Calculated properties

* NbSeS [No. 8]: r²SCAN ρ_calc 5.18 g/cm3, formation energy ΔE_cp relative to the most competing phases 40 meV per atom, E_coh 5.04 eV atom⁻¹, D(E_F) 0.37 per eV per atom